First-principles data

DFT-r2SCAN run on Mo3Co2AsN [Fd-3m] finished: G-modulus = 125 GPa, elastic modulus = 327 GPa
r2SCAN+rVV10 run on trigonal MgBe2P2 [P-3m1, no. 164] finished: G-modulus = 65 GPa, elastic modulus = 159 GPa
DFT-r2SCAN run on orthorhombic CdAl2O4 [Pnma, no. 62] finished: G-modulus = 113 GPa, elastic modulus = 289 GPa
DFT-r2SCAN run on Mg3Be8Al6Ge2N16 [C2/m] finished: G-modulus = 134 GPa, elastic modulus = 324 GPa
DFT-r2SCAN run on Hf17TiO19N11 [Cm] finished: G-modulus = 82 GPa, elastic modulus = 216 GPa
DFT-PBEsol run on cubic Ru8GeSi7 [Pm-3m, no. 221] finished: G-modulus = 118 GPa, elastic modulus = 308 GPa
DFT-r2SCAN run on triclinic MgMoO4 [P-1, no. 2] finished: G-modulus = 12 GPa, elastic modulus = 29 GPa
DFT-r2SCAN run on orthorhombic Ti3W2C4N [Pmma, no. 51] finished: G-modulus = 229 GPa, elastic modulus = 556 GPa
DFT-r2SCAN run on orthorhombic LaAg7Al5 [Imm2, no. 44] finished: G-modulus = 39 GPa, elastic modulus = 104 GPa
DFT-r2SCAN run on Ni13Ir8Al2B6 [Fm-3m] finished: G-modulus = 63 GPa, elastic modulus = 175 GPa
r2SCAN+rVV10 run on rhombohedral Bi12SnO19 [R3, no. 146] finished: G-modulus = 35 GPa, elastic modulus = 84 GPa
r2SCAN+U run on tetragonal Ni15O16 [I4/mmm, no. 139] finished: G-modulus = 97 GPa, elastic modulus = 251 GPa